Calculated properties

Task: estimate the r²SCAN result for the (100) face of tetragonal SrZnIn2Sn [I4mm] (4.7 Å film).
Answer: γ_surf 0.6 J/m^2

Task: estimate the LDA result for a (010)-cut slab of AgInTiS3 (about 8 Å thick (on the ordered crystal's own axes), with Tl for the outermost In).
Answer: near-Fermi-level density of states (DOS, window half-width ≈ 0.2 eV) 0.171 states/eV per atom